Calculated properties

formula & system & method & remark & mean initial-state ΔE_B(O 1s) relative to the same atoms with no defect [eV] \\
\hline
a-InGaO (In:Ga = 2:1) & 11 O atoms (those within 4 Å of the defect) at interstitial H (charge -1; as H on metal; nearest metals Ga at 1.8 Å, In at 1.9 Å, Ga at 2.5 Å, Ga at 2.9 Å and Ga at 3.1 Å) & r2SCAN & not checked against measurements; a learned potential made the glass; usually not the lowest form at this charge; without the cell's charged background, about 0.2 eV higher per unit of positive charge & -0.16 \\
In2O3 (amorphous) & 11 O atoms (those within 4 Å of the defect) at interstitial H (charge -1; as H on metal; nearest metals In at 2.0 Å, In at 2.1 Å, In at 2.4 Å, In at 2.8 Å and In at 3.3 Å) & r2SCAN & not checked against measurements; a learned potential made the glass; usually not the lowest form at this charge; without the cell's charged background, about 0.2 eV higher per unit of positive charge & -0.06 \\
a-InGaO (In:Ga = 1:5) & 11 O atoms (those within 4 Å of the defect) at interstitial H (charge -1; as H on metal; nearest metals In at 1.7 Å, Ga at 2.3 Å, Ga at 2.7 Å, Ga at 2.9 Å and Ga at 3.0 Å) & r2SCAN & not checked against measurements; a learned potential made the glass; usually not the lowest form at this charge; includes a lasting rearrangement of the glass; without the cell's charged background, about 0.2 eV higher per unit of positive charge & -0.03 \\
a-InGaO (In:Ga = 3:1) & 14 O atoms (those within 4 Å of the defect) at an O vacancy holding one H (charge +1; as H on metal; the missing O was bonded to 3 In; nearest metals In at 2.2 Å, In at 2.5 Å, In at 2.6 Å, In at 2.8 Å and Ga at 3.0 Å) & r2SCAN & not checked against measurements; a learned potential made the glass; without the cell's charged background, about 0.2 eV higher per unit of positive charge & 0.05 \\
amorphous indium gallium zinc oxide with an atomic ratio of In:Ga:Zn = 5:1:3 & 11 non-hydroxyl O atoms (those within 4 Å of the defect) at interstitial H (charge -1; as a hydroxyl; nearest metals Zn at 2.3 Å, Zn at 2.4 Å, In at 2.5 Å, Zn at 2.7 Å and Ga at 2.8 Å) & r2SCAN & not checked against measurements; a learned potential made the glass; the structure isn't a minimum in HSE06; it may ionize in a larger cell; metals trap two of the electrons, and in HSE06 such forms are almost never as stable as charge +1; includes a lasting rearrangement of the glass; without the cell's charged background, about 0.2 eV higher per unit of positive charge & -0.20 \\
amorphous indium gallium zinc oxide with an atomic ratio of In:Ga:Zn = 2:1:3 & 13 O atoms (those within 4 Å of the defect) at interstitial H (charge -1; as H on metal; nearest metals Zn at 1.9 Å, In at 1.9 Å, Zn at 2.1 Å, Zn at 2.2 Å and In at 3.4 Å) & r2SCAN & not checked against measurements; a learned potential made the glass; usually not the lowest form at this charge; includes a lasting rearrangement of the glass; without the cell's charged background, about 0.2 eV higher per unit of positive charge & -0.19 \\
a-InZnO (In:Zn = 1:3) & 9 non-hydroxyl O atoms (those within 4 Å of the defect) at interstitial H (charge -1; as a hydroxyl; nearest metals In at 2.5 Å, Zn at 2.5 Å, Zn at 2.6 Å, Zn at 2.6 Å and Zn at 2.7 Å) & r2SCAN & not checked against measurements; a learned potential made the glass; it may ionize in a larger cell; metals trap two of the electrons, and in HSE06 such forms are almost never as stable as charge +1; includes a lasting rearrangement of the glass; without the cell's charged background, about 0.2 eV higher per unit of positive charge & -0.10 \\
amorphous indium gallium zinc oxide with an atomic ratio of In:Ga:Zn = 1:1:2 & 11 O atoms (those within 4 Å of the defect) at interstitial H (charge -1; as H on metal; nearest metals Ga at 1.7 Å, Zn at 2.2 Å, In at 2.2 Å, Zn at 2.8 Å and In at 3.1 Å) & r2SCAN & not checked against measurements; a learned potential made the glass; usually not the lowest form at this charge; without the cell's charged background, about 0.2 eV higher per unit of positive charge & -0.12 \\
a-GaZnO (Ga:Zn = 5:1) & 17 O atoms (those within 4 Å of the defect) at an O vacancy (charge 0; the missing O was bonded to 3 Ga; nearest metals Ga at 1.5 Å, Ga at 1.7 Å, Ga at 2.4 Å, Ga at 3.1 Å and Ga at 3.4 Å) & r2SCAN & not checked against measurements; a learned potential made the glass & -0.04 \\
a-GaZnO (Ga:Zn = 1:5) & 12 non-hydroxyl O atoms (those within 4 Å of the defect) at interstitial H (charge +1; as a hydroxyl; nearest metals Ga at 2.4 Å, Zn at 2.4 Å, Zn at 2.5 Å, Ga at 2.6 Å and Zn at 2.7 Å) & r2SCAN & not checked against measurements; a learned potential made the glass; without the cell's charged background, about 0.2 eV higher per unit of positive charge & 0.03 \\
amorphous In-Zn oxide (In:Zn = 2:1) & 12 non-hydroxyl O atoms (those within 4 Å of the defect) at interstitial H (charge -1; as a hydroxyl; nearest metals In at 2.4 Å, In at 2.7 Å, In at 2.7 Å, In at 3.3 Å and In at 3.4 Å) & r2SCAN & not checked against measurements; a learned potential made the glass; it may ionize in a larger cell; metals trap two of the electrons, and in HSE06 such forms are almost never as stable as charge +1; without the cell's charged background, about 0.2 eV higher per unit of positive charge & 0.03 \\
a-InGaO (In:Ga = 1:2) & 12 O atoms (those within 4 Å of the defect) at an O vacancy (charge +2; the missing O was bonded to 2 Ga; nearest metals Ga at 1.9 Å, Ga at 2.7 Å, Ga at 2.8 Å, In at 2.8 Å and Ga at 3.1 Å) & r2SCAN & not checked against measurements; a learned potential made the glass; without the cell's charged background, about 0.2 eV higher per unit of positive charge & -0.01 \\